Calculated properties

Q: What does PBEsol give for Cd2Hg4S3Se3 (P3m1) (under biaxial strain of +3.6% in the (0001) plane)?
A: The elastic strain energy is 18.99 meV/atom and the mean in-plane normal stress in the tension-positive convention is 3.062 GPa.

Q: What does MACE-MPA-0 (machine-learned potential) give for BaPbAl4S8 (P422) (under biaxial strain of +3% in the (100) plane)?
A: The elastic strain energy is 10.80 meV/atom and the mean in-plane normal stress in the tension-positive convention is 2.194 GPa.